Computed values

Crystal & Symmetry & System & measured & Functional & Remark & Result \\
\hline
TiMnO4 & Pmn21 & - & - & DFT-PBE & not the ground state; doubtful: it includes the strain energy of another functional's geometry & E_form -2.32 eV atom⁻¹ \\
B2 IrGa & - & - & - & DFT-r2SCAN & doubtful: differences from other cells or methods may come from unequal k-meshes, smearings or other settings & bulk elastic modulus 243 GPa \\
GaAlPSb & Pmm2 & - & - & SevenNet-0 (machine-learned potential) & - & minimum optical phonon frequency ω_min at the Γ point (imaginary modes negative) 82.36 cm^-1 \\
Al8Se5S3 & #6 & +1.6% (001) biaxial strain & - & GLLB-SC & doubtful & average electron effective mass 0.50 m_0 \\
InAlN2 & #156 & - & Al0.5In0.5N (alloy, wurtzite, P63mc): optical gap = 2.56 eV (film, sputtered on sapphire, degenerate n-type 10^20-10^21 cm-3, Burstein-Moss shifted) & GW (G0W0 from PBE) & - & calculated band gap 1.92 eV \\
Hf2Zr3Ga & #187 & - & - & PET-OMat-S (machine-learned potential) & - & E_form -0.11 eV atom⁻¹ \\
Bi2FeAlO6 & P4/mmm & - & - & PW91 & doubtful & net magnetic moment μ 0.25 Bohr magnetons per atom \\
TiMnPb2Si2 & C2/m & - & - & optB88-vdW & - & net magnetic moment μ 0.54 Bohr magnetons per atom \\
Cs2PtC2 & P-3m1 & - & - & HSE06@PBE & - & calculated minimum vertical band gap 2.122 eV \\
Li2CrOF4 & #63 & - & - & PBE+U & - & V/N 11.9 Å³ per atom \\
Ca2OsH6 & #225 & - & - & DFT-PBEsol & - & V/N 10.1 Å³ per atom \\
TiGeSi & #22 & - & - & DFT-PBE & - & V/N 15.3 Å³ per atom \\
Al2SeS & #164 & - & - & PBE+D3(BJ) & without LO-TO splitting & highest-frequency Γ mode without LO–TO splitting 478 cm^-1 \\
Pd2Ni2GeSi3 & #6 & -2.4% (010) biaxial strain & - & DFT-PBE & - & distance from Si to its farthest first-shell neighbor 2.791 Å; strain perpendicular to the (010) plane 3.756 % \\
Cs3KRb2Cl3Br3 & #35 & +1.2% (010) biaxial strain & - & PET-OMat-S (machine-learned potential) & - & V/N 37.0 Å³ per atom \\
AlVRe2 & #216 & uniaxial strain ε = +3% along [001] & - & DFT-PBEsol & - & calculated band gap 0.00 eV \\